compound	space group	system	theory	result
ZrReBe	Pnma	temperature: 1600	PET-MAD	average coefficient of linear thermal expansion between 300 K and 1600 K from MD simulations using a universal machine-learning potential 9.1 ppm/°C; axial CTE anisotropy α_max − α_min (300–1600 K, universal MLIP MD) 6.6 ppm/°C
lanthanum hexaboride	Pm-3m	temperature: 1600	PET-MAD	average coefficient of linear thermal expansion between 300 K and 1600 K from MD simulations using a universal machine-learning potential 7.1 ppm/°C; axial CTE anisotropy α_max − α_min (300–1600 K, universal MLIP MD) 0.0 ppm/°C
Mn5Si3-type Zr5Si3	P6_3/mcm	temperature: 1600	PET-MAD	average coefficient of linear thermal expansion between 300 K and 1600 K from MD simulations using a universal machine-learning potential 8.6 ppm/°C; axial CTE anisotropy α_max − α_min (300–1600 K, universal MLIP MD) 8.9 ppm/°C
VReCo2B2	Pmn2_1	temperature: 1600	PET-MAD, by classical dynamics	average coefficient of linear thermal expansion between 300 K and 1600 K from MD simulations using a universal machine-learning potential 8.8 ppm/°C
YPtP	P-6m2	temperature: 1600	PET-MAD, by classical dynamics	average coefficient of linear thermal expansion between 300 K and 1600 K from MD simulations using a universal machine-learning potential 12.3 ppm/°C
VNiP	P-62m	temperature: 1600	PET-OMat	average coefficient of linear thermal expansion between 300 K and 1600 K from MD simulations using a universal machine-learning potential 14.1 ppm/°C; axial CTE anisotropy α_max − α_min (300–1600 K, universal MLIP MD) 8.1 ppm/°C